[r²SCAN+rVV10//rev-vdW-DF2] HCOOH* dissociation to COOH* and H* on the Ir(111) surface with 1.9 preadsorbed EtCp ligands per nm², slab cell with a surface area of 1.61 nm² (remark: the same calculation in rev-vdW-DF2 missed its lab check on clean surfaces' barriers; it binds differently on the clean surface; the clean surface's cell may differ in width): energy of the transition state less that on the clean surface, both relative to the gas = 0.03 eV
[DD-PBE0 on HSE06 geometries] diamond cubic Si (Fd-3m), S on Si's site next to interstitial H, charge 0, spin 1/2, about C3v symmetry, nucleus: Si with 4 Si at 2.35 to 2.37 Å, 3.81 Å from the atom with the most spin, mean of 6 alike (remark: the cell is far too small for this state): net spin on the atom (in its Voronoi cell) = 0.015 electrons
[r²SCAN+rVV10//rev-vdW-DF2] SiH3N(CH3)2 adsorbed on Si-terminated CoSi2(111) precovered with 1.3 iPr-amd per nm², 1.49 nm² cell, iPr-amd: N,N'-diisopropylacetamidinate (remark: the same calculation in rev-vdW-DF2 missed its lab check on clean surfaces; it may split as it lands; the clean surface's cell may differ in width): change in adsorption energy from the clean surface (positive if weaker) = 0.69 eV
[HSE06 hybrid DFT] monoclinic zirconium oxide (P2₁/c, No. 14), substitutional vanadium impurity at the Zr site, spin state with total moment 0 μB for defect charge +1 and 1 μB for defect charge 0 (remark: such barriers missed their lab check, and real ones can be far lower): Marcus capture barrier (electron capture at charge +1) = 1.17 eV